Computed values

According to HSE06, Si substituting for Sb in ZrRuSb (F-43m) (1 in 8) has a substitution energy of 1.15 eV.
According to PET-MAD-S 1.6 (machine-learned potential), the Bi$_{\mathrm{Sb}}$ defect in GeHf$_{2}$Sb (R3m) (1 of 13 replaced) has a substitution energy of 0.69 eV.
According to vdW-DF-C09, Cl substituting for S (site 1 of 3) in Ag2CdSiS4 (Pmn21) (1 in 16) (remark: doubtful: it includes the strain energy of another functional's geometry) has a substitution energy of 1.28 eV.
According to AM05, the Ni$_{\mathrm{Pd}}$ defect (4-fold site) in palladium telluride (Pd$_{3}$Te$_{4}$) (I4$_{1}$/amd) (1 of 12 replaced) (remark: doubtful: it includes the strain energy of another functional's geometry) has a substitution energy of 0.40 eV.
At the r2SCAN level, the Ta$_{\mathrm{Mo}}$ defect in ordered W$_{0.5}$Mo$_{0.5}$Si (P4mm) (1 of 8 replaced) shows a substitution energy of 0.08 eV.
According to HSE06, the Pb$_{\mathrm{Al}}$ defect in calcium palladium aluminum germanide (Ca$_{2}$Pd$_{4}$AlGe$_{3}$) (P-4m2) (1 of 4 replaced) has a substitution energy of 1.13 eV.
According to PBEsol, the In$_{\mathrm{Sn}}$ defect (site 1 of 2) in Ni$_{8}$AgCu$_{4}$Sn$_{3}$ intermetallic (Pmmm) (1 of 6 replaced) has a substitution energy of 0.36 eV.
At the r2SCAN level, the Zn$_{\mathrm{Al}}$ defect (next to 6 Al, 3 Ta and 3 Zr) in zirconium tantalum aluminum carbide (Zr$_{3}$Ta$_{3}$Al$_{2}$C$_{4}$) (P3m1) (1 of 6 replaced) shows a substitution energy of 0.74 eV.
According to LDA, a Rb atom occupying a K lattice site in rhombohedral K₃Ir₂O₆ (No. 148) (sublattice concentration 1/12) (remark: doubtful: it includes the strain energy of another functional's geometry) has a substitution energy of 0.13 eV.
At the PBEsol level, Zn substituting for Ga (site 1 of 2) in Sr3GaSb3 (P21/c) (1 in 8) (remark: doubtful) shows a substitution energy of 0.06 eV.
According to PET-MAD-S 1.6 (machine-learned potential), the Zr$_{\mathrm{Nb}}$ defect (15-fold site) in Nb$_{5}$AlSn$_{2}$ intermetallic (C2/c) (1 of 20 replaced) (remark: doubtful) has a substitution energy of -0.50 eV.
According to PBEsol, the Na$_{\mathrm{Zr}}$ defect in ordered Zr$_{0.5}$Ti$_{0.5}$Au$_{3}$ (C2/m) (1 of 4 replaced) has a substitution energy of 1.50 eV.
According to HSE06, the Si$_{\mathrm{Sb}}$ defect in Sb$_{2}$Se$_{5}$Sn$_{2}$ (P-3m1) (1 of 8 replaced) (remark: doubtful: it includes the strain energy of another functional's geometry) has a substitution energy of 0.95 eV.
According to PBEsol, the Cd$_{\mathrm{Al}}$ defect in ordered In$_{0.5}$Al$_{0.5}$Sb (R3m) (1 of 7 replaced) has a substitution energy of 0.50 eV.
At the r²SCAN+SOC level, the Cd$_{\mathrm{Zn}}$ defect in Sc$_{4}$Pd$_{2}$NiZn intermetallic (R-3m) (1 of 4 replaced) shows a substitution energy of 0.33 eV.
At the PET-MAD-S 1.6 (machine-learned potential) level, Si substituting for In in La2Ag4InGa3 (P-4m2) (1 in 4) shows a substitution energy of 0.08 eV.
At the PBEsol level, Sn substituting for Si in orthorhombic ZnSiN2 (Pna21) (1 in 8) shows a substitution energy of 4.02 eV.
At the PBEsol level, Ga substituting for Cd (site 2 of 5) in Cd5ZnS3Te3 (Cm) (1 in 15) (remark: doubtful) shows a substitution energy of 0.85 eV.
According to GAM, Pb substituting for As (5-fold site) in LaIrPdAs2 (P4/nmm) (1 in 16) (remark: doubtful: it includes the strain energy of another functional's geometry) has a substitution energy of 1.24 eV.
At the PBEsol level, Re substituting for Nb in Sr2AlNbO6 (Fm-3m) (1 in 4) (remark: doubtful: two programs disagree under PBEsol) shows a substitution energy of 5.14 eV.
At the PBEsol level, the O$_{\mathrm{Cl}}$ defect (site 1 of 2) in potassium sodium yttrium chloride (KNa$_{2}$YCl$_{6}$) (R3) (1 of 18 replaced) shows a substitution energy of 2.34 eV.
According to PBEsol, chlorine replacing sulfur (ClS) in monoclinic Pb3 S1 Se1 Te1 (C2/m, no. 12) (1 in 6) has a substitution energy of -0.41 eV.
According to PBEsol, Ir substituting for Ga in zinc-blende GaSb (F-43m) (1 in 16) (remark: doubtful) has a substitution energy of 1.74 eV.
At the HSE06 level, the Si$_{\mathrm{Ga}}$ defect in Ga$_{3}$Ge$_{2}$O$_{14}$Sr$_{3}$Ta (P321) (1 of 6 replaced) (remark: doubtful: it includes the strain energy of another functional's geometry) shows a substitution energy of -0.22 eV.